Simulation summary

Within r²SCAN, Cu<sub>2</sub>ScAl (Fm-3m, No. 225) (structure optimized with r2SCAN) is found to have an average Fermi velocity of 6.71 ×10⁵ m/s. Within LAK, δ′-NbN (P63/mmc) (r2SCAN structure) is found to have an average Fermi velocity of 4.83 ×10⁵ m/s. LuIr3B2 (P6/mmm) (r2SCAN structure) was studied in r²SCAN, where its average Fermi velocity equals 6.15 ×10⁵ m/s. Within LAK, Bi<sub>4</sub>I (C2/m, No. 12) (r²SCAN geometry, b < c < a setting) (remark: without dispersion, so weakly bound layers or chains may lie too far apart) is found to have an average Fermi velocity of 4.64 ×10⁵ m/s. YPdPb (P-62m, No. 189) (structure optimized with r2SCAN) was studied in HSE06, where its average Fermi velocity equals 6.07 ×10⁵ m/s. Within HSE06, CaAuIn (Pnma, No. 62) (r²SCAN geometry, b < a < c setting) is found to have an average Fermi velocity of 7.53 ×10⁵ m/s. Within r²SCAN, filled beta-Mn-type Mo<sub>3</sub>Pt<sub>2</sub>N (structure optimized with r2SCAN) is found to have an average Fermi velocity of 2.25 ×10⁵ m/s. Within PBEsol, La3Ni4Si4 (Immm) (r2SCAN structure, axes a < b < c) is found to have an average Fermi velocity of 3.13 ×10⁵ m/s. Within r²SCAN, Hf2Rh (Fd-3m) (r2SCAN structure) is found to have an average Fermi velocity of 2.33 ×10⁵ m/s. Within r²SCAN, YIrSi (Pnma) (r2SCAN structure, axes b < a < c) is found to have an average Fermi velocity of 4.00 ×10⁵ m/s. ThSi2-type BaGe<sub>2</sub> (structure optimized with r2SCAN) was studied in r2SCAN + SOC, where its average Fermi velocity equals 4.89 ×10⁵ m/s. Within LAK, Nb<sub>7</sub>P<sub>4</sub> (C2/m, No. 12) (r²SCAN geometry, b < c < a setting) is found to have an average Fermi velocity of 3.16 ×10⁵ m/s.